Simulation summary

RPBE//r2SCAN+rVV10 run on NiCl2(10-14) + 1 NiCl2 unit, reaction Ni(OCH3)* + Cl* + CH3OH(g) → Ni(OCH3)2* + HCl(g) at the added Ni atom (originally bonded to 4 Cl), 1.44 nm² supercell (remark: not checked against measurements; its electronic state is in doubt) finished: reaction energy of the ligand's uptake = 0.46 eV
RPBE//r2SCAN+rVV10 run on β-phase ZrF4(-111), reaction ZrH* + F* + SiH4(g) → ZrH2* + SiH3F(g) at a top Zr atom (originally bonded to 6 F), 1.80 nm² supercell (remark: not checked against measurements) finished: reaction energy of the ligand's uptake = 0.70 eV
RPBE//r2SCAN+rVV10 run on clean m-ZrO2(-111), reaction Zr(OCH3)2* + CH3OH(g) → Zr(OCH3)3* + H* (on O) at a top Zr atom (originally bonded to 6 O), 1.33 nm² supercell (remark: not checked against measurements; a state may be metastable) finished: reaction energy of the ligand's uptake = 0.04 eV
r2SCAN+rVV10 run on MgCl2 (10-14), reaction Mg* + Cl* + Htfac(g) → Mg(tfac)* + HCl(g) (tfac = trifluoroacetylacetonate) at a top Mg atom (originally bonded to 5 Cl), 1.56 nm² supercell (remark: not checked against measurements) finished: reaction energy of the ligand's uptake = -0.11 eV
RPBE//r2SCAN+rVV10 run on CoCl2(10-14) + 1 CoCl2 unit, reaction Co(NH3)* + NH3(g) → Co(NH3)2* at the added Co atom (originally bonded to 4 Cl), 1.49 nm² supercell (remark: not checked against measurements; its electronic state is in doubt) finished: reaction energy of the ligand's uptake = -0.20 eV
ωB97M-V//r2SCAN+rVV10 run on clean β-Ga2O3(010) surface, reaction Ga(tfac)* + Htfac(g) → Ga(tfac)2* + H* (on O) (tfac = trifluoroacetylacetonate) at a top Ga atom (originally bonded to 3 O), 1.37 nm² supercell (remark: not checked against measurements; a state may be metastable; crowded by its periodic images; the surface is metastable, as it has a lower form) finished: reaction energy of the ligand's uptake = -2.36 eV
HSE06-D3(BJ)//r2SCAN+rVV10 run on LiF(100), reaction Li* + DME(g) → Li(DME)* (DME = 1,2-dimethoxyethane) at a top Li atom (originally bonded to 5 F), 1.18 nm² cell (remark: not checked against measurements) finished: reaction energy of the ligand's uptake = -0.76 eV
r2SCAN+rVV10 run on alpha-PdCl2(110), reaction Pd* + CH3CN(g) → Pd(CH3CN)* at a top Pd atom (originally bonded to 4 Cl), 1.55 nm² supercell (remark: not checked against measurements; a state may be metastable) finished: reaction energy of the ligand's uptake = -0.07 eV
RPBE//r2SCAN+rVV10 run on CuCl (110), reaction Cu* + CH3CN(g) → Cu(CH3CN)* at a top Cu atom (originally bonded to 3 Cl), 1.60 nm² supercell (remark: not checked against measurements; the whole slab distorted, so it may not be the real surface) finished: reaction energy of the ligand's uptake = -0.31 eV
rev-vdW-DF2//r2SCAN+rVV10 run on MgF2(110), reaction Mg* + NMe3(g) → Mg(NMe3)* at a top Mg atom (originally bonded to 5 F), 1.58 nm² cell (remark: not checked against measurements) finished: reaction energy of the ligand's uptake = -1.21 eV
ωB97M-V//r2SCAN+rVV10 run on (01-12) surface of α-AlF3 at its hexacoordinate site, reaction Al* + F* + Sn(acac)2(g) → Al(acac)* + SnF(acac)(g) at a top Al atom (originally bonded to 6 F), 1.92 nm² supercell (remark: not checked against measurements) finished: reaction energy of the ligand's uptake = -1.48 eV
rev-vdW-DF2//r2SCAN+rVV10 run on 5-fold site on the GaF3(01-12) surface, reaction Ga(tfac)2* + F* + Htfac(g) → Ga(tfac)3* + HF(g) (tfac = trifluoroacetylacetonate) at a top Ga atom (originally bonded to 5 F), 2.01 nm² supercell (remark: not checked against measurements; a state may be metastable) finished: reaction energy of the ligand's uptake = 1.05 eV
rev-vdW-DF2//r2SCAN+rVV10 run on AgCl (100), reaction Ag* + Cl* + CH3OH(g) → Ag(OCH3)* + HCl(g) at a top Ag atom (originally bonded to 4 Cl), 1.81 nm² supercell (remark: not checked against measurements; the whole slab distorted, so it may not be the real surface) finished: reaction energy of the ligand's uptake = 1.13 eV
ωB97M-V//r2SCAN+rVV10 run on NiF2(110), reaction Ni* + NH3(g) → Ni(NH3)* at a top Ni atom (originally bonded to 5 F), 1.20 nm² cell (remark: not checked against measurements) finished: reaction energy of the ligand's uptake = -1.75 eV
RPBE//r2SCAN+rVV10 run on 5-fold site on the CrF3(01-12) surface, reaction Cr(CH3)* + F* + Al(CH3)3(g) → Cr(CH3)2* + AlF(CH3)2(g) at a top Cr atom (originally bonded to 5 F), 1.27 nm² supercell (remark: not checked against measurements; a state may be metastable; its electronic state is in doubt) finished: reaction energy of the ligand's uptake = 0.74 eV
rev-vdW-DF2//r2SCAN+rVV10 run on CaF2 (111), reaction CaH* + F* + H2(g) → CaH2* + HF(g) at a top Ca atom (originally bonded to 7 F), 1.52 nm² supercell (remark: not checked against measurements) finished: reaction energy of the ligand's uptake = 2.47 eV